Simulation summary

tetragonal Cu1 K1 Se2 in #127, no spin by rev-vdW-DF2 → density 4.24 g/cm³